{"compound": "centrosymmetric orthorhombic (Pbcn) Hf0.5Zr0.5O2 with Ti dopants on 6.25% of the metal sites", "system": "epitaxially strained to the (111) plane of the polar phase at +3% biaxial strain, in its own lowest-energy orientation, single Hf15Zr15Ti2O64 SQS", "method": "r2SCAN+rVV10", "mean qB(Ti) [e]": 2.37, "mean qB(Hf) [e]": 2.74, "mean qB(Zr) [e]": 2.70, "mean qB(O) [e]": -1.35}
{"compound": "antipolar Pbca phase of HfO2 with 6.25% Ti substitution on the cation sublattice", "system": "epitaxially strained to the (111) plane of the polar phase at -1% biaxial strain, in its own lowest-energy orientation, single Hf30Ti2O64 SQS", "method": "r2SCAN+rVV10", "mean qB(Ti) [e]": 2.36, "mean qB(Hf) [e]": 2.73, "mean qB(O) [e]": -1.35}